Calculations on the cubic SrTiO₃(100)/tetragonal BaTiO₃(100) interface with r2SCAN+rVV10 with HSE06 band edges yield a ΔEv (SrTiO₃ relative to BaTiO₃) of -0.000972 eV and a ΔEc (SrTiO₃ relative to BaTiO₃) of 0.0502 eV. As measured, the interface of SrTiO3 with BaTiO3 has a valence band offset of 0 eV (in size).
With r2SCAN+rVV10 with HSE06 band edges, we obtain for P42/mnm FeGa3(001) on Pa-3 RuTe2(100) a ΔEv (FeGa₃ relative to RuTe₂) of 0.382 eV and a ΔEc (FeGa₃ relative to RuTe₂) of 0.602 eV.
Calculations on the cotunnite-type BaH₂(001)/cubic K₂SnCl₆(111) interface with r2SCAN+rVV10 with HSE06 band edges yield a ΔEv (BaH₂ relative to K₂SnCl₆) of 3.10 eV and a ΔEc (BaH₂ relative to K₂SnCl₆) of 3.29 eV.
With r2SCAN+rVV10 with HSE06 band edges, we obtain for the orthorhombic LaInO₃(100)/tetragonal CuInSe₂(110) interface a ΔEv (LaInO₃ relative to CuInSe₂) of -2.33 eV and a ΔEc (LaInO₃ relative to CuInSe₂) of 1.28 eV.
Calculations on the scheelite-type CaWO₄(112)/trigonal BaMg₂P₂(0001) interface, fit 2 with r2SCAN+rVV10 with HSE06 band edges yield a ΔEv (CaWO₄ relative to BaMg₂P₂) of -3.99 eV and a ΔEc (CaWO₄ relative to BaMg₂P₂) of -0.161 eV.
Calculations on the rhombohedral RbLuS₂(0001)/rhombohedral Al₂O₃(0001) interface with r2SCAN+rVV10 with HSE06 band edges yield a ΔEv (RbLuS₂ relative to Al₂O₃) of 2.66 eV and a ΔEc (RbLuS₂ relative to Al₂O₃) of -2.30 eV.
Calculations on the cubic Ge(111)/rhombohedral Bi₂Te₃(0001) interface with r2SCAN+rVV10 with HSE06 band edges yield a ΔEv (Ge relative to Bi₂Te₃) of 0.873 eV and a ΔEc (Ge relative to Bi₂Te₃) of 1.28 eV.
Calculations on P42/nmc ZrO2(001) on Fm-3m MnS(100) with r2SCAN+rVV10 with HSE06 band edges yield a ΔEv (ZrO₂ relative to MnS) of -3.07 eV and a ΔEc (ZrO₂ relative to MnS) of -0.193 eV.
With r2SCAN+rVV10 with HSE06 band edges, we obtain for the tetragonal Dy₂O₂Te(103)/tetragonal BaTiO₃(110) interface (remark: 4f levels left out) a ΔEv (Dy₂O₂Te relative to BaTiO₃) of 2.58 eV and a ΔEc (Dy₂O₂Te relative to BaTiO₃) of 0.964 eV.
Calculations on F-43m AlAs(110) on P63/mmc AgAlO2(10-10) with r2SCAN+rVV10 with HSE06 band edges yield a ΔEv (AlAs relative to AgAlO₂) of 1.58 eV and a ΔEc (AlAs relative to AgAlO₂) of 0.682 eV.
With r2SCAN+rVV10 with HSE06 band edges, we obtain for the tetragonal CaO₂(001)/orthorhombic Ca₂SnO₄(101) interface a ΔEv (CaO₂ relative to Ca₂SnO₄) of 0.196 eV and a ΔEc (CaO₂ relative to Ca₂SnO₄) of 0.832 eV.
Calculations on the tetragonal BaCu₂O₂(001)/cubic Co₃O₄(100) interface with r2SCAN+rVV10 with HSE06 band edges yield a ΔEv (BaCu₂O₂ relative to Co₃O₄) of 0.898 eV and a ΔEc (BaCu₂O₂ relative to Co₃O₄) of 0.281 eV.
Calculations on Pm-3m PbTiO3(110) on F-43m AlP(110), fit 2 with r2SCAN+rVV10 with HSE06 band edges yield a ΔEv (PbTiO₃ relative to AlP) of -1.51 eV and a ΔEc (PbTiO₃ relative to AlP) of -1.07 eV.
With r2SCAN+rVV10 with HSE06 band edges, we obtain for the t-HfO₂(001)/scheelite HfGeO₄(001) interface a ΔEv (HfO₂ relative to HfGeO₄) of 0.269 eV and a ΔEc (HfO₂ relative to HfGeO₄) of 0.331 eV.
Calculations on the tetragonal MgF₂(110)/cubic InSb(110) interface with r2SCAN+rVV10 with HSE06 band edges yield a ΔEv (MgF₂ relative to InSb) of -6.32 eV and a ΔEc (MgF₂ relative to InSb) of 3.23 eV.
With r2SCAN+rVV10 with HSE06 band edges, we obtain for Pm-3m SrTiO3(100) on P4/nmm SrTiN2(001), fit 2 a ΔEv (SrTiO₃ relative to SrTiN₂) of -2.37 eV and a ΔEc (SrTiO₃ relative to SrTiN₂) of -0.956 eV.
With r2SCAN+rVV10 with HSE06 band edges, we obtain for the orthorhombic Sr₂SnS₄(100)/cubic PbS(110) interface a ΔEv (Sr₂SnS₄ relative to PbS) of -1.96 eV and a ΔEc (Sr₂SnS₄ relative to PbS) of 1.19 eV.
With r2SCAN+rVV10 with HSE06 band edges, we obtain for the rhombohedral RbLaSe₂(101̄4)/tetragonal CuGaS₂(101) interface a ΔEv (RbLaSe₂ relative to CuGaS₂) of -0.480 eV and a ΔEc (RbLaSe₂ relative to CuGaS₂) of 0.207 eV.
With r2SCAN+rVV10 with HSE06 band edges, we obtain for the cubic BaSnO₃(100)/tetragonal BaTiO₃(100) interface a ΔEv (BaSnO₃ relative to BaTiO₃) of -0.468 eV and a ΔEc (BaSnO₃ relative to BaTiO₃) of -1.17 eV.
Calculations on the hexagonal MgTe(112̄0)/tetragonal PbTiO₃(100) interface with r2SCAN+rVV10 with HSE06 band edges yield a ΔEv (MgTe relative to PbTiO₃) of 1.67 eV and a ΔEc (MgTe relative to PbTiO₃) of 1.93 eV.
Calculations on the triclinic In₄Sn₃O₁₂(001)/rhombohedral NaHoS₂(0001) interface with r2SCAN+rVV10 with HSE06 band edges (remark: 4f levels left out) yield a ΔEv (In₄Sn₃O₁₂ relative to NaHoS₂) of -2.06 eV and a ΔEc (In₄Sn₃O₁₂ relative to NaHoS₂) of -2.39 eV.
Calculations on the cubic CuI(110)/tetragonal CuInSe₂(110) interface with r2SCAN+rVV10 with HSE06 band edges yield a ΔEv (CuI relative to CuInSe₂) of -0.0325 eV and a ΔEc (CuI relative to CuInSe₂) of 1.78 eV.
With r2SCAN+rVV10 with HSE06 band edges, we obtain for the trigonal Se(101̄0)/orthorhombic Cu₂CdGeS₄(110) interface a ΔEv (Se relative to Cu₂CdGeS₄) of -0.266 eV and a ΔEc (Se relative to Cu₂CdGeS₄) of -0.388 eV.
Calculations on the cubic CsF(100)/cubic CsAu(100) interface with r2SCAN+rVV10 with HSE06 band edges yield a ΔEv (CsF relative to CsAu) of -4.58 eV and a ΔEc (CsF relative to CsAu) of 1.69 eV.